## 2H-phase WSe2 (P63/mmc) with 2.08% Sb-for-Se substitution (dopant concentration 6.7×10²⁰ cm⁻³), bulk layered crystal, periodic array of neutral dopants, at the undoped r2SCAN+rVV10 lattice, no spin-orbit coupling
r2SCAN on r2SCAN+rVV10 geometries results
remark: the same calculation in HSE06 missed its lab check; the sampled k-points may miss some valleys
hole Drude effective mass: 0.957 m_0
ħω_p: 0.984 eV

## SiH2I adsorbed on Ni-terminated δ-Ni2Si(100) (axes b < a < c) precovered with 5.7 I per nm², 1.05 nm² cell
RPBE//rev-vdW-DF2 results
remark: the same calculation in rev-vdW-DF2 missed its lab check on clean surfaces; an adsorbed state may be short-lived
ΔEf (vs. SiH4(g), HI(g), H2(g)): 0.16 eV

## SiH3Cl adsorbed on Ru/Si-terminated CsCl-type RuSi(110) precovered with 13.4 O per nm², 0.97 nm² cell
optB88-vdW//rev-vdW-DF2 results
remark: the same calculation in rev-vdW-DF2 missed its lab check on clean surfaces; the surface itself rearranges; the layer rearranges into a lower form than its reference; it may split as it lands; the layer has a lower arrangement that the search missed; may include a further rebuilding of the surface
adsorption energy, with more negative values meaning stronger binding: -0.43 eV

## reaction Ru(CH2CHCHCH2)(PhEt)* + O* → Ru(PhEt)* + CH2CHCHCH2O* on Ru(0001) precovered with 5.0 O per nm², 1.59 nm² cell, PhEt: ethylbenzene
RPBE//rev-vdW-DF2 results
remark: a pose with a barely broken bond is lower; an adsorbed state may be short-lived; the barrier may be far too high, as the path may not begin at the reactant's lowest pose; only an estimate, as no saddle converged
barrier height from the separately adsorbed reactants: 1.59 eV

## α-AlF3(01-12) at its sixfold site, ligand transfer F* + AlH(CH3)2 → H* + AlF(CH3)2, which hands H to a top Al atom (originally bonded to 6 F), 1.92 nm² cell
r2SCAN+rVV10 results
vibrational zero-point correction to ΔE‡, relative to the first structure on the path: -0.04 eV
zero-point energy correction to the transition-state energy, relative to the separated reactants: 0.09 eV
change in zero-point energy on adsorption, before reaction: 0.13 eV
ZPE(separated products) − ZPE(separated reactants): 0.03 eV

## the reaction SiH3N(C(CH3)(NCH(CH3)2))(CH(CH3)2)* → SiH2N(C(CH3)(NCH(CH3)2))(CH(CH3)2)* + H* on Cu(111)
harmonic transition-state theory on r2SCAN+rVV10//rev-vdW-DF2 results
remark: the same calculation in rev-vdW-DF2 missed its lab check on barriers
log10 kb (s⁻¹ per site, unit coverages) at 300 °C: 8.2
common logarithm of the reaction probability per molecule striking the surface from the gas at 300 °C: 0.0

## gallium(III) arsenide, substitutional B on the Ga site neighboring substitutional Cu on the Ga site, charge 0, atom: B with 4 As at 2.13 to 2.18 Å, part of the defect
r2SCAN ΔSCF results
remark: such values missed their lab check, which had only other elements; the ground state's spin is unsure; one k-point can split like atoms by about 0.3 eV
initial-state term of ΔEB(B 1s) (reference: B on the Ga site, defect charge 0): -0.21 eV

## amorphous gallium zinc oxide with an atomic Ga:Zn ratio of 5:1, O atom (bonded to 2 Ga and 1 Zn; 3.30 Å from the defect) at an O vacancy (charge 0; the missing O was bonded to 3 Ga and 1 Zn; nearest metals Ga at 1.6 Å, Ga at 1.8 Å, Ga at 2.1 Å, Zn at 2.7 Å and Ga at 3.5 Å)
LAK on r2SCAN geometries results
remark: such values missed their lab check; a learned potential made the glass
¹⁷O quadrupole coupling C_Q (eQV_zz/h): 4.30 MHz

## OH-terminated α-Al2O3(0001) with a bridging OH density of 15.3 nm⁻², ordered monolayer of the aminosilane C15H36N2Si (O-H* + R-SiMe2(NMe2) → O-SiMe2R* + HNMe2, R = 11-aminoundecyl), 3.41 molecules per nm², 2 per cell
r2SCAN+rVV10 on rev-vdW-DF2 geometries results
remark: this kind of calculation missed its lab check; such changes were mostly too negative
Φ_coated − Φ_uncoated (step in E_vac at zero band bending): 0.67 eV

## amorphous form of Ga2O3, O atom (bonded to 3 Ga; 2.69 Å from the defect) at an O vacancy (charge +2; the missing O was bonded to 4 Ga; nearest metals Ga at 2.1 Å, Ga at 2.2 Å, Ga at 2.3 Å, Ga at 2.5 Å and Ga at 3.4 Å)
r2SCAN results
remark: such values missed their lab check; a learned potential made the glass
¹⁷O quadrupole coupling C_Q (eQV_zz/h): 4.75 MHz
asymmetry parameter η of the electric field gradient tensor: 0.79

## aqueous Si(GeH3)(OH)2-GeH3 + F⁻ reaction (Si–Ge cleavage, SiGe cluster model), 1 further explicit water, etchant at 1 mol/L, associative path
PBE0-D3(BJ)/SMD//B3LYP-D4 results
remark: this method missed its lab check; with so few waters the barrier may be far off; ωB97M-V's barriers for Ge and SiGe are far above those from measured etch rates
Gibbs free energy barrier at 25 °C (largest rise from the reactants or any preceding minimum): 30.2 kJ/mol
decadic logarithm of the Eyring–Polanyi rate per bond in s⁻¹ at 25 °C with etchant at 1 mol dm⁻³: 7.5

## GaF3(01-12) with an extra GaF3 formula unit, reaction Ga* + 3 F* + 2 Zn(C2H5)2(g) → GaF(C2H5)2(g) + 2 ZnF(C2H5)(g) at the added Ga atom (originally bonded to 6 F), 2.01 nm² cell
r2SCAN+rVV10 results
remark: this method missed its lab check on which materials etch
total reaction energy per atom removed: 2.12 eV

## tantalum trialuminide (space group I4/mmm, no. 139), D022 structure, in compression along [100], other stresses relaxed
r2SCAN results
min. phonon freq. (10% compressive strain, small-supercell q-points, excl. Γ acoustic modes, imaginary if < 0): 1.08 THz

## nickel monosilicide (space group Pnma, no. 62), complex of off-centre C_Ni with one H interstitial, MnP type structure, 96-site supercell, 2.57 Å apart, sharing 1 host neighbour, C beside 4 Si and 1 Ni, H beside 2 Ni and 2 Si
r2SCAN results
change in total relaxation volume on association of the two defects: -0.6 Å^3
maximum host-atom displacement: 0.34 Å
Bader charge on C: -2.49 e
d_min(C-Si): 1.89 Å
off-center displacement of C: 0.95 Å
Bader charge on H: -0.42 e

## monoclinic HfO2 (space group P21/c), Ag on Hf's site, charge 0, spin 1/2, about C1 symmetry, nucleus: Hf with 7 O at 2.07 to 2.16 Å, 2.07 Å from the atom with the most spin
DD-PBE0 on HSE06 geometries results
remark: the isotropic part lacks core polarization
isotropic hyperfine coupling constant of ¹⁷⁷Hf: -23.2 MHz
¹⁷⁷Hf anisotropic hyperfine parameter b (A∥ = a + 2b): 0.64 MHz

## bare w-ZnO(10-10), C atom (in C6H14N; bonded to H, N and 2 C; one of 2 alike) of the adsorbed product of the step SiH3* → SiH2* + H* (earlier: SiH3(NiPr2) dissociates at its bond to NiPr2), coverage 0.75 per nm²
r2SCAN ΔSCF on r2SCAN+rVV10 geometries results
remark: not checked against measurements; the product may have lower forms
core-level C 1s binding-energy shift (relative to C bonded to H, N and 2 C in gaseous SiH3(NiPr2)): -1.32 eV
initial-state part of the C 1s shift (relative to C bonded to H, N and 2 C in gaseous SiH3(NiPr2)): -0.04 eV
final-state (screening) part of the C 1s shift (relative to C bonded to H, N and 2 C in gaseous SiH3(NiPr2)): -1.28 eV

## Mo3Si (space group Pm-3n), K migration by the vacancy mechanism, on Mo's site, paired with a vacancy of Mo
PBEsol on r2SCAN geometries results
remark: not checked against measurements; activation energies built on it missed their lab check
Em along [010]: 4.22 eV
upper limit on the migration energy for diffusion in all three dimensions: 4.65 eV
E_saddle,max (solute hops) − E_min (solute–vacancy pair): 4.22 eV

## tantalum metal (space group Im-3m, no. 229), Ge randomly substituted for Ta, 3.0 per 100 lattice sites
PBEsol results
DOS at EF: 1.2 states/(eV atom)

## the gas-phase dissociative ionization e⁻ + CrCp(CO)2(NO) → Cr(CO)2(NO) + Cp⁺ + 2 e⁻
ωB97M-V//ωB97X-D3(BJ) results
remark: not checked against measurements; the double hybrid and the other functionals disagree; spin-contaminated
thermodynamic energy threshold E_thr at 0 K: 12.39 eV

## amorphous indium gallium oxide with an atomic In:Ga ratio of 1:1, Ga atom (bonded to 4 O at 1.82 to 1.95 Å), defect-free, quenched sample 8
r2SCAN with semicore states results
remark: such values missed their lab check; a learned potential made the glass
C_Q(⁷¹Ga): 15.7 MHz

## rhombohedral bismuth(III) selenide (space group R-3m, no. 166), substitutional vanadium on the Bi site
r2SCAN+rVV10 with HSE06 band edges results
remark: a charge may not be stable; this method missed its lab check
maximum stable charge state, q_max: 1 e

## β-silicon nitride, interstitial Rh, charge -2, spin 1/2, about C3h symmetry, nucleus: N with 3 Si at 1.71 to 1.77 Å, 2.96 Å from the atom with the most spin, mean of 6 alike
r2SCAN on HSE06 geometries results
remark: this charge is never the stable one; in a test radical the isotropic part was over 25% off the all-electron value
¹⁴N Fermi contact hyperfine constant: 12.9 MHz
¹⁴N dipolar HFCC A_dip (A∥ = A_iso + 2A_dip): 1.61 MHz

## NiSi2 (space group Fm-3m), randomly placed W atoms on Ni sites, 2.9 per 100 lattice sites, or 9% of the Ni sites
r2SCAN on PBEsol geometries results
DOS at EF: 0.25 states/(eV atom)

## MoBr4 adsorbed on Al-precovered Mo(110) with 14.3 Al atoms per nm², 1.12 nm² cell
r2SCAN+rVV10//rev-vdW-DF2 results
remark: the same calculation in rev-vdW-DF2 missed its lab check on clean surfaces; it may split as it lands; an adsorbed state may be short-lived; the clean surface was searched harder than the layer
change in E_ads with respect to the pristine surface (positive = less strongly bound): 2.72 eV

## an O vacancy with added H near the interface of amorphous La2O3 on amorphous SiO2, 3.1 Å into the amorphous La2O3 from interface 1
TASK results
remark: one site in one model; a metastable level in HSE06; the passivant doesn't stay bonded at the defect; includes a wider rearrangement of the stack; its depth differs with its charge; the same calculation in HSE06 missed its lab check
Fermi level above the amorphous La2O3 VBM at which charge states +3 and +2 have equal formation energy: 3.51 eV
Fermi level above the amorphous La2O3 VBM at which charge states +2 and +1 have equal formation energy: 1.36 eV

## an extra O atom in amorphous Ni50Ta50, mean over cells, most stable site half filled in equilibrium with ideal triplet O2 gas
RPBE on rescaled r2SCAN geometries results
remark: not checked against measurements; the glass itself settled at a site, which makes this unsure; a most stable site has a host atom moved to another place, and a lower one may have been missed; a learned potential made the glass
lg(p_gas/bar) at 25 °C: -100.8
lg(p_gas/bar) at 100 °C: -78.6
lg(p_gas/bar) at 400 °C: -39.4

## a free-standing (0001) film of 4 cation layers cut from hexagonal (P-3m1) La2O3, indexed on a 3.9 × 3.9 × 6.1 Å cell, 2×2 cell, with 1 H2O taken up on each face per 53 Å² cell
r2SCAN+rVV10 results
remark: the same calculation in HSE06 missed its lab check; it may have no barrier to the lower form; sensitive to the arrangement of H; only metastable; the k-mesh can miss a band edge
ionization energy (IE) from the bulk VBM to the mean vacuum level of the two faces: 5.07 eV

## Mo(NH2)Cl5_ads + H_ads → Mo(NH2)Cl4_ads + HCl_ads on Mo2N(001) (β phase, Mo/N-terminated)
r2SCAN+rVV10//rev-vdW-DF2 results
remark: the same calculation in rev-vdW-DF2 missed its lab check; may include the slab's own magnetism; a much lower path may exist; only an estimate, as no saddle converged
barrier height from the separately adsorbed reactants: 1.41 eV

## AlN (wurtzite), Ca content 16.7% and Ti content 16.7% of cation sites, (0001) film at -2% biaxial strain, one quasi-random Al32Ca8Ti8N48 cell, lowest unconstrained path found for polarization reversal in 48 formula units
PBEsol results
remark: not checked against measurements
energy barrier for polarization reversal: 61.5 meV per formula unit

## cleavage of CH3CHO* into CH3CO* and H* on Al/Cu-terminated η2-CuAl(001) (setting with b shortest and a longest)
harmonic transition-state theory on r2SCAN+rVV10//rev-vdW-DF2 results
remark: the same calculation in rev-vdW-DF2 missed its lab check on barriers
200 °C forward rate constant, log10(k/s⁻¹): 7.0
300 °C forward rate constant, log10(k/s⁻¹): 8.1
400 °C forward rate constant, log10(k/s⁻¹): 8.8
log10 kb (s⁻¹ per site, unit coverages) at 300 °C: 10.3
common logarithm of the reaction probability per molecule striking the surface from the gas at 300 °C: 0.0

## amorphous SiO2 with one OH group per six Si atoms (Si36O75H6 model), reaction Si-OH + H2S → Si-SH + H2O of one molecule with one Si-OH bond, at one 1.62 Å bond picked as typical, with the attacked Si bonded to 4 O, and the leaving O to 1 H and 1 Si at an angle of 114° to the bond
r2SCAN+rVV10 results
remark: the glass is a bond-switching model
zero-point contribution to the precursor-state energy (referenced to the gas-phase molecule and pristine glass): 0.08 eV
ΔE_ZPE for the reaction of the free gas with the empty glass, with the by-product removed to the gas phase: 0.03 eV

## the aqueous equilibrium [Ti(H2O)6]³⁺ + SO4²⁻ ⇌ [Ti(SO4)(H2O)5]⁺ + H2O, ligand, in any protonation state: sulfate
ωB97M-V/SMD//B3LYP-D4 with no outer waters results
remark: this method missed its lab check; the method's mean absolute error on like measurements is 9.3 log units
log K for binding at 25 °C: 16.8
standard reaction Gibbs energy at 25 °C: -95.7 kJ/mol